Calculations on the point defect Ag_Li in trigonal LiNbO3 with r²SCAN yield a nearest-neighbor Ag-O distance (charge state +4) of 2.00 Å, an Ag off-site displacement, q = +4 of 0.19 Å, a nearest-neighbor Ag-O distance (charge state +3) of 2.02 Å, an Ag off-site displacement, q = +3 of 0.12 Å, a nearest-neighbor Ag-O distance (charge state +1) of 2.11 Å and an Ag off-site displacement, q = +1 of 0.06 Å.